Simulation summary

## α-cristobalite SiO2(101) slab with single (Q3) silanols at a coverage of 4.9 nm⁻², surface O atom (bonded to 2 Si, and to Zr of the adsorbate; 1.3 Å below the adsorbate-free surface's top heavy atom) beside intact adsorbed ZrBr4, coverage 0.61 per nm²
r2SCAN ΔSCF on r2SCAN+rVV10 geometries results
remark: its lab check passed, but had no case like this
O 1s XPS peak position on a binding-energy scale zeroed at the adsorbate-free surface's vacuum level and calibrated with one measured line: 538.83 eV
O 1s chemical shift referenced to the substrate's own O 1s line: 0.86 eV
initial-state contribution to the O 1s core-level shift relative to the substrate peak: 1.18 eV
screening component of the substrate-referenced oxygen 1s binding-energy shift: -0.32 eV

## Al in Fm-3m, Si-H pair (Si on Al's site and interstitial H), 108-site supercell, 3.29 Å apart, sharing 3 host neighbours, H beside 6 Al
r²SCAN results
nearest H–Al separation: 1.97 angstrom

## clean copper (111) surface, (cyclopentadienyl)tris(dimethylamido)hafnium adsorbed on a full inhibitor layer of butanethiol (bound by BuSH → C4H9S* + ½ H2; 6.1 per nm²), 1.48 nm² cell
transition-state theory on optB88-vdW//r2SCAN+rVV10 results
remark: not checked against measurements; with estimated vibrations
base-10 logarithm of the rate constant for desorption of the intact molecule in s⁻¹ at 150 °C: 11.9

## aluminum-doped ZrO2 in the polar Pca2_1 phase, Al on 6.25% of cation sites with compensating V_O on 1.56% of O sites, clamped to the polar phase's (111) plane at -1% biaxial strain, in its own lowest orientation, one quasi-random Zr30Al2O63 cell
r²SCAN results
remark: not checked against measurements; the best-oriented polar phase is strongly distorted
shortest edge length of the pseudo-cubic unit cell: 5.045 angstrom
intermediate-length cell edge in the pseudocubic setting: 5.063 angstrom
longest pseudocubic axis: 5.265 angstrom

## amorphous HfO2 with 6.7 OH/nm², reaction O-H* + Hf(MeCp)2Me(OMe) → O-Hf(MeCp)2(OMe)* + CH4 (Hf(MeCp)2Me(OMe) = methoxo(methyl)bis(methylcyclopentadienyl)hafnium) at a full inhibitor layer of butanethiol (bound by BuSH + OH* → C4H9S* + H2O; 3.3 per nm²), 1.19 nm² cell
ωB97M-V//r2SCAN+rVV10 results
remark: not checked against measurements; a surface atom is drawn up, over an unknown barrier; an unconfirmed saddle; one patch of a glass that a learned potential made
transition-state energy relative to the separated reactants: 1.56 eV
Ea from the adsorbed state: 2.81 eV
increase in TS energy caused by the inhibitor, relative to the uninhibited surface, each at its best site: 2.05 eV

## tetragonal (P42/nmc) HfO2 with uncompensated O vacancies on 1.56% of the O sites, clamped to the polar phase's (001) plane at 0% biaxial strain, in its own lowest orientation, Hf32O63 cell
r2SCAN+rVV10 results
remark: not checked against measurements
theoretical electronic band gap (counting any defect levels): 1.99 eV

## ionizing electron–Y(OH)2 collision in the gas phase that yields the Y(OH) cation, a neutral OH fragment and 2 free electrons
B2GP-PLYP-D3(BJ)//ωB97X-D3(BJ) results
remark: not checked against measurements
0 K thermochemical threshold energy: 11.05 eV

## C in Fd-3m, slip by 1/2[1-10] on (111), in the shuffle set, under 2% tensile biaxial strain in the plane
r²SCAN results
remark: not checked against measurements
γ_usf with in-plane atomic positions held fixed and relaxation along the plane normal: 8915 mJ/m²
position of the unstable stacking fault as a fraction of the slip vector (normal relaxation only): 0.5
ideal shear strength (atoms relaxed only normal to the slip plane): 129.98 GPa

## the reaction NbF5(g) + 13/2 SiH3Cl(g) → NbSi2(s) + 5/4 SiF4(g) + 13/4 SiH2Cl2(g) + 13/2 H2(g)
ωB97M(2) with measured sublimation enthalpies and rev-vdW-DF2's formation energy of the solid results
remark: the same calculation in ωB97M-V missed its lab check
ΔH_rxn(298 K): -4.93 eV

## originally adsorbate-free amorphous Al2O3 following oxygen-to-chlorine exchange (0.9 O removed per nm², 2 Cl added per O removed), reaction O(surface) + Cl2(g) → 2 Cl(surface) + 1/2 O2(g), 1.11 nm² cell
r2SCAN+rVV10 results
remark: not checked against measurements; a rebuilt layer, which a real surface needn't reach; one patch of a glass that a learned potential made
average ΔE of reaction over the coverage range from zero to the present coverage: -1.66 eV

## gas-phase reaction Hf(OEt)4 → HfH(OEt)3 + MeCHO
ωB97M-V results
remark: not checked against measurements; the saddle lies below the separated products
one-step enthalpic barrier at 298 K: 197.6 kJ mol⁻¹
Gibbs activation energy of the one-step reaction at 298 K and 1 bar: 206 kJ mol⁻¹
Gibbs activation energy of the one-step reaction at 500 K and 1 bar: 209 kJ mol⁻¹
Gibbs activation energy of the one-step reaction at 700 K and 1 bar: 212 kJ mol⁻¹
entropy change from reactants to transition state at 298 K and 1 bar, one step: -27 J/(mol K)

## dissociation of gaseous FeF(CO) into FeF and CO
B2GP-PLYP-D3(BJ)//ωB97X-D3(BJ) results
remark: not checked against measurements; spin-contaminated; a ground state's spin is unsure
BDE at 0 K: 1.47 eV

## GaAs (space group F-43m) doped with 8.1×10²⁰ cm⁻³ S occupying 3.7% of the As sublattice, periodic array of neutral dopants, at the undoped r2SCAN lattice, no spin-orbit coupling
TASK on r2SCAN geometries results
remark: not checked against measurements
EV(doped) − EV(undoped) with the host cores aligned: -0.083 eV
spectral weight PKm(k) of the valence band edge state: 97 %
sulfur character of the valence band edge: 1.2 %
ΔEC on doping (host-core aligned): -0.238 eV
band-unfolding weight of the CBM state: 74 %
S contribution to the conduction band minimum: 5.7 %

## amorphous InGaO_x (In/Ga = 1/5), O atom (bonded to 3 Ga; 3.29 Å from the defect) at interstitial H (charge +1; as a hydroxyl; nearest metals Ga at 2.5 Å, Ga at 2.5 Å, Ga at 2.7 Å, Ga at 2.8 Å and Ga at 3.1 Å)
r²SCAN results
remark: not checked against measurements; a learned potential made the glass; without the cell's charged background, about 0.2 eV higher per unit of positive charge; with the core hole its sign may differ
initial-state O 1s core-level binding energy shift relative to the O average in the defect-free film: 0.58 eV
initial-state oxygen 1s core-electron binding energy minus that of the same atom without the defect: 0.85 eV

## cluster of 3 Ru atoms on the clean β-Si3N4(0001) surface, lowest flat-lying form
r2SCAN+rVV10 results
remark: the surface is metastable, as it has a lower form
shortest intracluster Ru–Ru distance: 2.38 angstrom
nearest-neighbour distance to surface N: 1.92 angstrom
qB(cluster): 0.49 e
net Hirshfeld spin moment of the cluster: 1.9 μB
adhesion energy relative to the free cluster frozen in its supported geometry (positive = bound): 10.77 eV

## AlRh in Pm-3m, Ta on Al's site at the antiphase boundary on (110), with a shift of 1/2[1-11], after sliding sideways from the ideal structure
r²SCAN results
remark: not checked against measurements
segregation energy at the site closest to the fault plane (negative = bound): -0.987 eV